{"compound": "aqueous-phase reaction of NH2O⁻ with Ge(GeH3)3-GeH3 (Ge cluster model) that breaks the Ge-Ge bond", "system": "3 additional explicit water molecules, 1 M etchant, direct pathway without adduct formation", "method": "ωB97M-V/SMD//B3LYP-D4", "remark": "this method missed its lab check; no saddle was found, so a constrained structure stands in for it", "electronic energy of the first transition state relative to the separated reactants (Ge-O forms and Ge-Ge breaks) [kJ/mol]": 37.7}
{"compound": "the aqueous cleavage of the Si-O bond of Si(SiH3)3-OH (a cluster model of silicon) by acid hydrolysis with H3O⁺", "system": "3 further explicit waters, etchant at 1 mol/L, associative path", "method": "ωB97M-V/SMD//B3LYP-D4", "remark": "this method missed its lab check; no saddle was found, so a constrained structure stands in for it; probably too high, as the hydronium must stay beside the bond", "electronic energy of the first saddle point (Si–O bond formation) measured from the separated reactants [kJ/mol]": -3.1, "relative electronic energy of TS2 (Si-O scission, separated reactants as zero) [kJ/mol]": -3.1}
{"compound": "aqueous Al-N scission with HF2⁻ as the etching species (Al(OH)2(H2O)-NHAl(OH)2(H2O) cluster for AlN)", "system": "3 additional explicit water molecules, 1 M etchant, pathway in which the metal first binds the incoming group", "method": "ωB97M-V/SMD//B3LYP-D4", "remark": "this method missed its lab check; includes the metal's uptake of water; the metal may hold too few waters; forms with a further bridge, which can be much lower, were left out", "electronic energy of the first saddle point (Al–F bond formation) measured from the separated reactants [kJ/mol]": -79.9, "electronic energy of the 1st intermediate (target bond intact, non-water ligand added to the metal) minus the sum of the electronic energies of the isolated reactants [kJ/mol]": -137.5, "electronic energy of TS2 (Al–F bond formation) relative to separated reactants [kJ/mol]": -116.1}
{"compound": "aqueous cleavage of the Si-Si bond of SiF3-SiH2BH3⁻ (a cluster model of boron-doped silicon) by F⁻", "system": "1 M etchant, 3 more waters treated explicitly, associative channel", "method": "ωB97M-V/SMD//B3LYP-D4", "remark": "this method missed its lab check; no saddle was found, so a constrained structure stands in for it; continuum solvation is poor at so high a charge", "electronic energy of the first saddle point (Si–F bond formation) measured from the separated reactants [kJ/mol]": -22.3}